| compound | symmetry | method | lowest optical phonon frequency at Γ (imaginary shown as negative) [1/cm] |
|---|---|---|---|
| Ag3SeTaTe3 | R3m, No. 160 | PBEsol | 32.13 |
| In2Mg2PdPtZr2 | P-4m2, No. 115 | SevenNet-l3i5 (machine-learned potential) | -43.08 |
| Fe4InTi3 | P4/mmm, No. 123 | SevenNet-l3i5 (machine-learned potential) | 76.31 |
| Cs2SrBe2F8 | R-3m | SevenNet-0+D3(BJ) (machine-learned potential) | -72.95 |
| Cl6Na2Pd | R-3, No. 148 | vdW-DF-cx | 61.42 |
| O10P2Sr2U | C2/m, No. 12 | MACE-MPA-0 (machine-learned potential) | -52.72 |
| BiLaO6Pb2 | R-3, No. 148 | PET-OMat-S (machine-learned potential) | 50.37 |
| Al3Fe2Pt | P4/mmm, No. 123 | PET-OMat-S (machine-learned potential) | 103.8 |